* PdPt3Sn8 (Pm-3m): DFT (PBEsol) (remark: doubtful) refractive index at 589 nm 2.967, refractive index at 193 nm 0.956
* NbIr (P4/mmm), +1% uniaxial strain along [001]: r2SCAN meta-GGA (remark: doubtful: two programs disagree under PBEsol) refractive index at 589 nm 4.604, Im(ñ) at 589 nm 3.127
* tetragonal BaV4O6 (No. 123): DFT (PBEsol) refractive index at 589 nm 2.325, refractive index at 193 nm 1.882, Im(ñ) at 193 nm 1.118
* tetragonal Ti2Co4InAl (No. 123): DFT (PBEsol) (remark: doubtful: two programs disagree under PBEsol) refractive index at 589 nm 4.571, Im(ñ) at 589 nm 3.641
* monoclinic Bi2Te3 (No. 11): DFT (PBEsol) (remark: doubtful: two programs disagree under PBEsol) refractive index at 589 nm 5.909; vs expt.: Bi2Te3 (R-3m): refractive index 9 (at 15000 nm)
* cubic Nb8Ta3AlMo4 (No. 221): DFT (PBEsol) (remark: doubtful: two programs disagree under PBEsol) refractive index at 589 nm 3.142, Im(ñ) at 589 nm 3.935
* tetragonal CdPbSeTe (No. 129): MS-B86bl (remark: doubtful) refractive index at 589 nm 5.113
* monoclinic AgCu2S2O10 (No. 12), -3% uniaxial strain parallel to [010]: r2SCAN meta-GGA refractive index at 589 nm 1.084, Im(ñ) at 589 nm 0.781, refractive index at 193 nm 1.776, Im(ñ) at 193 nm 0.124